First-principles data

BaAu2Al2 [P4/nmm], pressure: 1 GPa / TM / density of states within about 0.2 eV of the Fermi level 0.609 states/eV per atom
Ti3Pd5 [P4/mmm], +1.2% [100] uniaxial strain / SOGGA / density of states within about 0.2 eV of the Fermi level 0.663 states/eV per atom / energy relative to the unstrained cell 0.302 meV/atom / uniaxial stress, positive in tension 0.465 GPa
anti-ThCr2Si2-type Gd2BiO2, (001) biaxial strain, ε = -2% / HSE12s / density of states within about 0.2 eV of the Fermi level 0.102 states/eV per atom / spin polarisation near the Fermi level -1.47 % / largest spin moment on one atom 6.950 μB / energy relative to the unstrained cell 9.899 meV/atom / mean in-plane stress, positive in tension -3.936 GPa
TaNb2P3 [Immm], pressure: 3 GPa / DFT (r2SCAN) / density of states within about 0.2 eV of the Fermi level 0.605 states/eV per atom
URhIn [P-62m] / MS0 / density of states within about 0.2 eV of the Fermi level 1.308 states/eV per atom / spin polarisation near the Fermi level 43.99 % / largest spin moment on one atom 1.920 μB
Ru2NiAl [Fm-3m] / DFT (r2SCAN) / density of states within about 0.2 eV of the Fermi level 1.093 states/eV per atom / mean Fermi velocity 2.809 10⁵ m/s
Sc5Ag4Tl [P4/mmm] / hybrid DFT (HSE06) (remark: doubtful: the average over energy may be far from the value at the Fermi level itself, and can even change the other way) / density of states within about 0.2 eV of the Fermi level 0.555 states/eV per atom
RhPdP [P4/nmm], on the lattice of RhPdAs / SCAN+rVV10 / density of states within about 0.2 eV of the Fermi level 0.181 states/eV per atom
CeZrSbO6 [P312] / DFT-PBEsol / density of states within about 0.2 eV of the Fermi level 0.644 states/eV per atom / spin polarisation near the Fermi level 78.33 % / largest spin moment on one atom 0.806 μB
ZrTa2C3 [Immm] / DFT (r2SCAN) / density of states within about 0.2 eV of the Fermi level 0.276 states/eV per atom
HfSnVS6 [P312] / rev-vdW-DF2 / density of states within about 0.2 eV of the Fermi level 0.422 states/eV per atom / spin polarisation near the Fermi level 57.20 % / largest spin moment on one atom 0.911 μB
SbInPAs [R3m], pressure: 4 GPa / LDA+SOC / density of states within about 0.2 eV of the Fermi level 0.252 states/eV per atom / mean Fermi velocity 5.374 10⁵ m/s
ScPtAuCu [Pmmm], using the ScPtNiCu cell parameters / optB88-vdW / density of states within about 0.2 eV of the Fermi level 0.670 states/eV per atom / mean Fermi velocity 3.440 10⁵ m/s
VPt2Te6 [P-3m1] / PBEsol+SOC / density of states within about 0.2 eV of the Fermi level 0.529 states/eV per atom / largest spin moment on one atom 1.803 μB / largest orbital moment on one atom, in size 0.083 μB
Ge3Se4 [C2/m], (010) biaxial strain, ε = +1.6% / rev-vdW-DF2 / density of states within about 0.2 eV of the Fermi level 0.374 states/eV per atom
NiAs-type PtSn [P63/mmc], +1.5% biaxial strain in the (11-20) plane / DFT-PBEsol / density of states within about 0.2 eV of the Fermi level 0.382 states/eV per atom / mean Fermi velocity 9.292 10⁵ m/s / energy relative to the unstrained cell 5.069 meV/atom / mean in-plane stress, positive in tension 2.826 GPa
SrZrFe4Ge4 [C2/m] / DFT-PBEsol / density of states within about 0.2 eV of the Fermi level 0.650 states/eV per atom / spin polarisation near the Fermi level -4.58 % / largest spin moment on one atom 1.900 μB
Cs2VCl5Br [I4mm] / DFT (r2SCAN) (remark: doubtful: the average over energy may be far from the value at the Fermi level itself, and can even change the other way) / density of states within about 0.2 eV of the Fermi level 0.574 states/eV per atom
HfTi2N [Cmc21] / DFT-PBEsol / density of states within about 0.2 eV of the Fermi level 0.706 states/eV per atom
Ir8Ni [I4/mmm], +0.75% [100] uniaxial strain / hybrid DFT (HSE06) / density of states within about 0.2 eV of the Fermi level 0.853 states/eV per atom / energy relative to the unstrained cell 1.274 meV/atom / uniaxial stress, positive in tension 3.957 GPa
HfZr3N4 [C2/m], +1.5% uniaxial strain along [100], other dimensions held / DFT (LDA) / density of states within about 0.2 eV of the Fermi level 0.320 states/eV per atom
AuInO2 [P63/mmc] / optPBE-vdW / density of states within about 0.2 eV of the Fermi level 0.207 states/eV per atom
MgZrPt [P-62m] / MS0 / density of states within about 0.2 eV of the Fermi level 0.754 states/eV per atom
SrMg2Zn6 [Immm] / DFT (r2SCAN) / density of states within about 0.2 eV of the Fermi level 0.371 states/eV per atom